First-principles data

Q: What does DFT-HSE06 give for SrCaW2O8 in I-4 (remark: doubtful: it includes the strain energy of another functional's geometry)?
A: The ΔE_mix vs. I41/a SrWO₄ and I41/a CaWO₄ is 7.761 meV/atom.